Sr2CuO4 (I4/mmm): theory against experiment

### Lattice constant c
| source | value | notes |
|---|---|---|
| r²SCAN | 12.25 Å | calculated |
| DFT-LDA | 12.06 Å | calculated |
| GGA-PBE | 12.33 Å | calculated |
| expt. | 12.507 Å | oxygen content 4-δ |

### Superconducting temperature
| source | value | notes |
|---|---|---|
| r²SCAN | 0 K | calculated |
| expt. | 95 K | maximum Tc, oxygen content 4-δ |

### Lattice constant a
| source | value | notes |
|---|---|---|
| r²SCAN | 3.851 Å | calculated |
| DFT-LDA | 3.792 Å | calculated |
| GGA-PBE | 3.902 Å | calculated |
| expt. | 3.795 Å | oxygen content 4-δ |